{"formula": "V2MoAl", "sg": "P4_2/mmc", "case": "W_Mo, W doping level: 12.5%", "xc": "HSE", "density of states N(E) averaged over approximately EF ± 0.4 eV [states/eV per atom]": 0.707}
{"formula": "Co3Ni5", "sg": "Pmm2", "case": "neutral Ni vacancy (site 2 of 5), 32-atom cell", "xc": "r2SCAN+rVV10", "density of states N(E) averaged over approximately EF ± 0.4 eV [states/eV per atom]": 0.998, "DOS spin polarization near EF [%]": -72.56, "net spin magnetic moment per cell [Bohr magnetons]": 36.43, "maximum spin magnetic moment on a single atom [Bohr magnetons]": 1.987}